DFT results

Q: What does HSE06 on r²SCAN geometries give for an ordered substitutional alloy with Sn occupying 1/8 of the Ge sites in Ge (germanium) in Fd-3m (neutral Ge7Sn cell of symmetry P-43m, in tension along [111], other stresses relaxed) (remark: on a coarse k-mesh that may miss the band edges)?
A: The band gap (from the highest filled to the lowest empty level, so zero if the guest adds carriers, at r2SCAN's highest stress) is 0.00 eV.

Task: estimate the HSE06 on r²SCAN geometries result for an ordered substitutional alloy with Bi occupying 1/16 of the Si sites in Si (elemental silicon) in Fd-3m (neutral Si15Bi cell of symmetry F-43m, in tension along [111], other stresses relaxed) (remark: on a coarse k-mesh that may miss the band edges).
Answer: band gap (from the highest filled to the lowest empty level, so zero if the guest adds carriers, at r2SCAN's highest stress) 0.00 eV

Q: What does HSE06 on r²SCAN geometries give for an ordered substitutional alloy with C occupying 1/8 of the Al sites in AlN (aluminium nitride) in P63mc (wurtzite structure, neutral Al7CN8 cell of symmetry P3m1, in shear on (10-10) along [-12-10], other stresses relaxed) (remark: on a coarse k-mesh that may miss the band edges)?
A: The band gap (from the highest filled to the lowest empty level, so zero if the guest adds carriers, at r2SCAN's highest stress) is 0.00 eV.

Q: What does HSE06 on r²SCAN geometries give for C (carbon) in Fd-3m (in biaxial tension in (100), equal strains in the plane, free along its normal) (remark: on a coarse k-mesh that may miss the band edges)?
A: The band gap (at r2SCAN's highest stress) is 0.00 eV.